Computed values

Within HSE06 on r²SCAN geometries, an O atom (bonded to 1 Ga and 2 Zn; 3.11 Å from the defect) at an O vacancy holding one H (charge +1; as H on metal; the missing O was bonded to 1 In and 2 Zn; nearest metals Zn at 1.5 Å, Zn at 1.6 Å, In at 2.5 Å, Ga at 2.9 Å and Zn at 3.4 Å) in low-density a-InGaZnO₄ model with ρ = 5.53 g·cm⁻³ (remark: such values missed their lab check; a learned potential made the glass) is found to have a NQCC C_Q for ¹⁷O of 4.69 MHz.